Simulation summary

MACE-MPA-0 (machine-learned potential) run on SrClI (space group F-43m) (remark: without LO-TO splitting) finished: top zone-centre optical mode = 112 cm⁻¹
SevenNet-l3i5 (machine-learned potential) run on TiMoN (space group I41md) finished: lowest q = 0 optical phonon frequency ν_opt (minus sign if imaginary) = 119.0 cm⁻¹